Simulation summary

A Ga atom (neighbours O at 1.81, 1.89 and 1.97 Å; H at 1.53 Å; nearest metal In at 3.09 Å; 1.53 Å from the defect) at interstitial H (charge -1; as H on metal; nearest metals Ga at 1.5 Å, Ga at 3.2 Å and In at 4.0 Å) in a-InGaZnO4 (low density, 4.75 g/cc) was studied in r²SCAN (remark: not checked against measurements; a learned potential made the glass; usually not the lowest form at this charge; without the cell's charged background, about 0.2 eV higher per unit of positive charge; with the core hole its sign may differ), where its Ga 1s BE shift (initial state only) vs. mean Ga BE of the defect-free film equals -0.03 eV and its Ga 1s binding energy shift without final-state effects, relative to the same atom in the absence of the defect equals -0.15 eV.